Formula; Space group; Case; Functional; Remark; me* [m_0]
CCl3F; Pnma, orthorhombic; -; r²SCAN+D3(BJ); doubtful; 3.90
CB4Cl6O; R3m, rhombohedral; at 1.5 GPa; rVV10; doubtful: two programs disagree under rVV10; 2.69
PbZnSSe; P63mc, hexagonal; -; DFT (LDA); -; 0.39
ZnAg2C2O6; P-3, trigonal; -; rev-vdW-DF2; -; 0.61
K2NiF4-type Ca2GeO4; -; +0.75% equibiaxial strain in (001); TASK; -; 0.49
CaLa2HfO6; P-6m2; -; mBEEF; -; 0.81
C7H7BrN2S; P-1; at 2 GPa; r²SCAN+D3(BJ); doubtful; 2.52
Sr2Ca2Sb2S; I4/mmm, tetragonal; -; DFT-HSE06; -; 0.28